1. interstitial O in amorphous InGaZnO4 (cooling rate of 3 × 10¹² K/s), at a site where it rests at charge 0 as a peroxide ion, with O bonded to Zn at 2.08 Å, Ga at 2.20 Å, Zn at 2.21 Å, and O bonded to Ga at 1.93 Å, In at 2.20 Å: HSE06 (remark: a learned potential made the glass; not checked against measurements, and a related check on crystals missed; a single hole may be bound too weakly; one site in one model) effective electron correlation energy (U) 0.05 eV